Ti3SiC2 (#194), Mg diffusing by the vacancy mechanism, substituting for Si, as a complex with a vacant Si site
functional: optB86b-vdW on r2SCAN geometries
remark: the same calculation in r2SCAN missed its lab check
diffusion activation energy at constant vacancy concentration: 1.13 eV

WC (#187), Ir diffusing by the vacancy mechanism, substituting for C, as a complex with a vacant C site
functional: r²SCAN
remark: this method missed its lab check
diffusion activation energy at constant vacancy concentration: 2.79 eV

NbN (#187), Ga diffusing by the vacancy mechanism, substituting for N, as a complex with a vacant N site
functional: r²SCAN
remark: this method missed its lab check
diffusion activation energy at constant vacancy concentration: 2.96 eV

AlV2C (#194), Sc diffusing by the vacancy mechanism, substituting for Al, as a complex with a vacant Al site
functional: optB86b-vdW on r2SCAN geometries
remark: the same calculation in r2SCAN missed its lab check; an upper bound
diffusion activation energy at constant vacancy concentration: 0.85 eV

RuSi (#221), Sn diffusing by the vacancy mechanism, starting from Sn_Ru + V_Ru, lowest-energy pair with Sn moved to the Si site
functional: RPBE on r2SCAN geometries
remark: the same calculation in r2SCAN missed its lab check; may not be converged with the cell's size; an upper bound
diffusion activation energy at constant vacancy concentration: 2.53 eV

TiB2 (#191), K diffusing by the vacancy mechanism, substituting for Ti, as a complex with a vacant Ti site
functional: RPBE on r2SCAN geometries
remark: the same calculation in r2SCAN missed its lab check; may not be converged with the cell's size
diffusion activation energy at constant vacancy concentration: 5.15 eV

RuAl (Pm-3m), La migration by the vacancy mechanism, on Al's site, paired with a vacancy of Al
functional: r²SCAN
remark: this method missed its lab check; a structure wasn't relaxed in its final electronic state; an upper bound; the vacancy wasn't relaxed in its final electronic state
diffusion activation energy at constant vacancy concentration: 2.94 eV

WSi2 (I4/mmm), K migration by the vacancy mechanism, on Si's site, paired with a vacancy of Si
functional: r²SCAN
remark: this method missed its lab check; may not be converged with the cell's size
diffusion activation energy at constant vacancy concentration: 0.40 eV